DFT results

formula & space group & case & theory & remark & reduction of the lattice thermal conductivity at 300 K [%] & added thermal resistivity at 300 K [m K/kW] \\
\hline
β-gallium oxide & - & N substituting for O, threefold-coordinated O site with two tetrahedral Ga neighbors, neutral charge state, 1 unpaired electron, defect concentration 1 × 10²⁰ cm⁻³, directionally averaged & PBEsol (partly with r²SCAN force constants) + T-matrix and Boltzmann transport & the same calculation in r2SCAN missed its lab check; leaves out scattering by the defect's spin or reorientation; probably a little high, from the phonon mesh & 2.7 & 1.7 \\
ZnInGaO4 & R3m & Sb on Ga's site, ordered model, neutral, 1e20 defects/cm³, averaged over directions & r²SCAN + T-matrix and Boltzmann transport & this method missed its lab check; the real, disordered material conducts heat much less well; probably a little high, from the phonon mesh; rough, as an atom is too loosely held to be harmonic & 42 & 30 \\
4H-silicon carbide & - & Au substituting for C, 4H phase, 1×10²⁰ cm⁻³ defects on C h sites, charge state +3, without free-carrier scattering, orientationally averaged & PBEsol (partly with r²SCAN force constants) + T-matrix and Boltzmann transport & the same calculation in r2SCAN missed its lab check on dopants that give free carriers; the defect's scattering is probably a little low; from a small supercell, whose images affect the defect strongly & 71 & 5.7 \\
aluminum nitride & - & P substituting for Al, direction-averaged, at a neutral defect density of 1e20 cm^-3 & PBEsol (partly with r²SCAN force constants) + T-matrix and Boltzmann transport & the same calculation in r2SCAN missed its lab check & 61 & 4.9 \\
α-alumina & R-3c, rhombohedral & P substituting for O, charge q = 0, spin moment 1 μB, n_def = 1×10²⁰ cm⁻³, orientationally averaged & r²SCAN + T-matrix and Boltzmann transport & this method missed its lab check; leaves out scattering by the defect's spin or reorientation & 25 & 8.6 \\
carbon & Fd-3m, cubic & Ge substitutional, N_defect = 1E+20 cm-3, zero defect charge & PBEsol (partly with r²SCAN force constants) + T-matrix and Boltzmann transport & the same calculation in r2SCAN missed its lab check & 75 & 1.3 \\
MgO & Fm-3m & K on Mg's site, charge -1, no free-carrier scattering, 1e20 defects/cm³ & PBEsol (partly with r²SCAN force constants) + T-matrix and Boltzmann transport & the same calculation in r2SCAN missed its lab check on dopants that give free carriers; the defect's scattering is probably a little low & 21 & 4.8 \\
zinc-blende InP & F-43m & La on In's site, neutral, 1e20 defects/cm³ & r²SCAN + T-matrix and Boltzmann transport & this method missed its lab check & 68 & 33 \\
gallium arsenide & - & B substituting for As, 1E20 defects/cc, defect charge -2, free-carrier scattering off & HSE06 (partly with r²SCAN force constants) + T-matrix and Boltzmann transport & the same calculation in r2SCAN missed its lab check on dopants that give free carriers; the defect's scattering is probably a little low & 26 & 7.6 \\
indium arsenide & - & Al substituting for In, N_defect = 1E+20 cm-3, zero defect charge & HSE06 (partly with r²SCAN force constants) + T-matrix and Boltzmann transport & the same calculation in r2SCAN missed its lab check & 23 & 11 \\
cubic BAs & F-43m & interstitial Ni, neutral, 1e20 defects/cm³ & PBEsol (partly with r²SCAN force constants) + T-matrix and Boltzmann transport & the same calculation in r2SCAN missed its lab check & 83 & 4.0 \\
zinc-blende Ge₀.₅Si₀.₅ & - & Zr substituting for Ge, ordered approximant, 1e20 defects/cc, charge state 0, Zr in its relaxed off-site position & r²SCAN + T-matrix and Boltzmann transport & this method missed its lab check; the real, disordered material conducts heat much less well & 67 & 16 \\